PET-OMat-S+D3(BJ) (machine-learned potential) predicts that AsTaBr₈ (P2/m, no. 10) has an E_f of -0.91 eV per atom. RPBE predicts that TaIrO₄ (Cmmm, no. 65) (remark: doubtful: it includes the strain energy of another functional's geometry) has an E_f of -1.59 eV per atom. PET-OMat-S (machine-learned potential) predicts that Cd₃MgSe₄ (Cmmm, no. 65) has an E_f of -0.65 eV per atom. r2SCAN+rVV10 gives GeBi2S2Te2 (Imm2) (remark: doubtful: it includes the strain energy of another functional's geometry) an E_f of -0.17 eV per atom.